TaCu₃Zn₂ (P4/mmm), neutral H in an interstitial position (Hᵢ), 24-atom cell, chemical potentials of the pure elements
functional: mBEEF
remark: doubtful: it includes the strain energy of another functional's geometry
formation energy: 0.04 eV

CeCoSi (P4/nmm), neutral antisite Co on the Si sublattice (Co_Si), 24-atom cell, chemical potentials of the pure elements
functional: DFT-PBEsol
formation energy: 2.06 eV

PtAg₅ (P4/mmm), neutral Pt vacancy (V_Pt), 24-atom supercell, Pt-rich conditions
functional: DFT-PBEsol
formation energy: 0.95 eV

Hf₂VN₃ (P-3m1), neutral vanadium vacancy (Vac_V), 24-atom cell, chemical potentials of the pure elements
functional: MACE-MPA-0 (machine-learned potential)
formation energy: 1.31 eV

KNa₂AsI₆ (R3), neutral antisite K on the Na sublattice (K_Na) (site 2 of 2), 40-atom cell, chemical potentials of the pure elements
functional: r2SCAN+D3(BJ)
formation energy: -0.34 eV

Pt₃In (C2/m), neutral N in an interstitial position (Nᵢ), 32-atom supercell, Pt-rich conditions
functional: DFT-r2SCAN
formation energy: 2.87 eV

ordered Cs₁.₅Na₁.₅As (R-3m), neutral Na vacancy (V_Na), 32-atom cell, chemical potentials of the pure elements
functional: PET-OMat-S (machine-learned potential)
formation energy: 0.88 eV

Hf₃Fe₂In (P4/mmm), neutral antisite Hf on the Fe sublattice (Hf_Fe), 24-atom cell, chemical potentials of the pure elements
functional: PET-OMat-S (machine-learned potential)
formation energy: 2.60 eV

La₂MnPt₃As₄ (P-4m2), neutral As vacancy (V_As) (site 2 of 3), 30-atom cell, chemical potentials of the pure elements
functional: DFT-PBEsol
remark: not the ground state
formation energy: 1.00 eV

AgCuAl6 (Fm-3m), neutral Ag vacancy, 32-atom cell, from the pure elements
functional: MACE-MPA-0 (machine-learned potential)
formation energy: 0.26 eV

Ga₃Al₃P₄As₂ (Pm), neutral Al vacancy (V_Al) (site 3 of 3), 24-atom cell, chemical potentials of the pure elements
functional: DFT-r2SCAN
formation energy: 4.85 eV

Sc₂Cr₂CSi₂ (C2/m), neutral antisite Si on the C sublattice (Si_C), 28-atom cell, chemical potentials of the pure elements
functional: DFT-PBEsol
formation energy: 2.33 eV

Pd₂Se₃, neutral antisite Se on the Pd sublattice (Se_Pd) in a sheet, 20-atom supercell, Pd-rich conditions
functional: DFT-PBEsol
formation energy: 2.25 eV

In3Ga3As2Sb4 (P3m1), neutral Ga vacancy (site 3 of 3), 36-atom cell, from the pure elements
functional: r2SCAN+D4
remark: doubtful
formation energy: 2.49 eV

Hf₆Zr₂N (Fm-3m), neutral Zr vacancy (V_Zr), 36-atom cell, chemical potentials of the pure elements
functional: rev-vdW-DF2
remark: doubtful: it includes the strain energy of another functional's geometry
formation energy: 2.79 eV

Sr₅Pd₂Ag (Fmmm), neutral Sr self-interstitial (Srᵢ), 32-atom cell, chemical potentials of the pure elements
functional: DFT-PBEsol
remark: doubtful: it relaxed to a cell whose proportions differ from the given one's by over 8%
formation energy: 2.44 eV

HfIr₆Si₄ (P-6m2), neutral Si vacancy (V_Si) (6-fold site), 33-atom cell, chemical potentials of the pure elements
functional: DFT-r2SCAN
formation energy: 2.94 eV

ScIrRh₆ (Fm-3m), neutral antisite Ir on the Rh sublattice (Ir_Rh), 32-atom cell, chemical potentials of the pure elements
functional: r2SCAN+SOC
formation energy: -0.04 eV

Ti₅Ta₅Si₆ (Amm2), neutral Ta vacancy (V_Ta) (next to 5 Si, 6 Ta and 4 Ti), 32-atom cell, chemical potentials of the pure elements
functional: r2SCAN+SOC
remark: doubtful: it includes the strain energy of another functional's geometry
formation energy: 3.29 eV

In₆AlSb₇ (P1), neutral In vacancy (V_In) (site 2 of 6), 28-atom cell, chemical potentials of the pure elements
functional: DFT-r2SCAN
remark: doubtful
formation energy: 2.87 eV

cubic Rb2TiF6 (Fm-3m), neutral Ti vacancy, 36-atom cell, from the pure elements
functional: DFT-PBEsol
formation energy: 19.29 eV

Li2CO3 (P63/mcm), neutral O interstitial, 36-atom cell, from the pure elements
functional: MACE-MPA-0+D3(BJ) (machine-learned potential)
formation energy: 2.74 eV

TiTaNi₂Si₂ (Amm2), neutral Si vacancy (V_Si) (14-fold site), 24-atom cell, chemical potentials of the pure elements
functional: DFT-r2SCAN
formation energy: 1.85 eV

In₂AlN₂As (P3m1), neutral N vacancy (V_N) (next to 4 In), 24-atom cell, chemical potentials of the pure elements
functional: DFT-HSE06
remark: doubtful: it includes the strain energy of another functional's geometry
formation energy: 1.39 eV